1. the gas-phase insertion Ti(CH3)Cl3 + SiH2 → Ti(SiH2CH3)Cl3: PW6B95-D3(BJ)//ωB97X-D3(BJ) (remark: the same calculation in ωB97M-V missed its lab check on transition metals' reaction enthalpies) enthalpy of reaction at 298 K -234.1 kJ mol⁻¹
2. vapor-phase conversion of RhF6 and Al(CH3)2Cl into RhClF5 and Al(CH3)2F by exchange of ligands: CCSD(T)//ωB97X-D3(BJ) (remark: not checked against measurements) enthalpy of reaction at 298 K -69.3 kJ mol⁻¹
3. gas-phase reaction WMe6 + NH3 → WMe5(NH2) + CH4: PBE0-D3(BJ) (remark: not checked against measurements) reaction enthalpy at 298 K -87.6 kJ mol⁻¹, ΔrS(298 K, 1 bar) 3 J/(mol K)
4. gas-phase reaction Lu(OiPr)3 → LuH(OiPr)2 + Me2CO: r²SCAN-D4//PBE0-D3(BJ) (remark: not checked against measurements) reaction enthalpy at 298 K 217.3 kJ mol⁻¹
5. the gas-phase ligand exchange ScCl3 + Si2H6 → ScHCl2 + SiH3SiH2Cl: PBE0-D3(BJ)//ωB97X-D3(BJ) (remark: not checked against measurements) enthalpy of reaction at 298 K 136.3 kJ mol⁻¹
6. gas-phase reaction Rh(OAc)3 + NH3 → Rh(NH2)(OAc)2 + AcOH: CCSD(T)//PBE0-D3(BJ) (remark: not checked against measurements) reaction enthalpy at 298 K 98.2 kJ mol⁻¹
7. the gas-phase reaction Ta(NtBu)(NEtMe)3 + H2O → Ta(NtBu)(NEtMe)2(OH) + HNEtMe: r²SCAN-D4//PBE0-D3(BJ) (remark: not checked against measurements) reaction enthalpy at 298 K -52.6 kJ mol⁻¹
8. the gas-phase reaction Al(CH3CH2CH2CH2)(CH3)2 → Al(CH3CH2CH2CH2)(CH3) + CH3: rev-vdW-DF2//PBE0-D3(BJ) (remark: not checked against measurements) reaction enthalpy at 298 K 328.6 kJ mol⁻¹